DFT results

r²SCAN+U predicts that RhMoO4 (space group Cmmm) has a formation energy of -1.59 eV per atom.
r²SCAN gives Hg2Hf7O16 (space group R-3) a density of 10.23 g/cm³, an energy above competing phases of 84 meV/atom and a cohesive energy of 6.81 eV/atom.
r²SCAN+rVV10 gives CsKMg2H2F4 (space group Pmmm) a bulk modulus of 61 GPa.
r²SCAN+U gives delafossite CuGaO2 (space group R-3m) (temperature: 300) a lattice thermal conductivity in its best direction at 300 K by the Boltzmann equation in r2SCAN+U of 39.97 W/(m K), a mean lattice thermal conductivity with one isotope of each element at 300 K by the Boltzmann equation in r2SCAN+U of 29.45 W/(m K), a share of the heat-carrying phonons' scattering that is by four-phonon collisions at 300 K by the Boltzmann equation in r2SCAN+U of 14.0 %, a free path beyond which half of the heat is carried at 300 K by the Boltzmann equation in r2SCAN+U of 117.5 nm, a lattice thermal conductivity along a at 300 K by the Boltzmann equation in r2SCAN+U of 23.45 W/(m K) and a lattice thermal conductivity along b at 300 K by the Boltzmann equation in r2SCAN+U of 23.45 W/(m K).
r²SCAN gives Sc3SeS2 (space group P-3m1) a logarithmic mean energy of the phonons that couple in r2SCAN of 15.3 meV, a London penetration depth without defects in r2SCAN of 54 nm, a coherence length without defects in r2SCAN of 59 nm, a spread of the superconducting gap over the Fermi surface in r2SCAN of 49 % and a product of λ and the phonons' mean square energy in r2SCAN of 279 meV².
r²SCANh predicts that TaON (space group Pca21) has a magnetic moment of 0.00 μB per atom.
HSE06 gives Cs2Cd3Te4 (space group Ibam) a computed least direct gap of 2.49 eV. In experiments on it, the band gap is 2.45 eV (direct).
BSE on r²SCAN predicts that CuPt-ordered GaAs0.5P0.5 (space group R3m) has a linear dichroism of the P K edge of 0.05 Mb and a depth of the P K edge's first peak under the conduction band by the Bethe-Salpeter equation of -0.5 eV.
Slack's formula on r²SCAN's elastic constants predicts that CsRb5BaSi8O20 (space group Pm) has a lattice thermal conductivity at 300 K by Slack's formula of 0.9 W/(m K).
r²SCAN+rVV10 gives the (110) facet of Tl2Mg8Te9 (space group Pm-3m) a surface energy of 0.39 J/m².
GGA-PBEsol gives MgCo6Ge2Si4 (space group P6/mmm) a density of 6.82 g/cm³, an energy above competing phases of 78 meV/atom and a states at Fermi level of 0.38 per eV per atom.
r²SCAN gives LiN2 (space group R-3m) (spin-orbit: if heavy) a logarithmic mean energy of the phonons that couple of 28.1 meV, a London penetration depth without defects in r2SCAN, with any correction for spin-orbit coupling of 60 nm, a coherence length without defects in r2SCAN, with any correction for spin-orbit coupling of 82 nm, a spread of the superconducting gap over the Fermi surface in r2SCAN, with any correction for spin-orbit coupling of 60 % and a product of λ and the phonons' mean square energy in r2SCAN, with any correction for spin-orbit coupling of 1117 meV².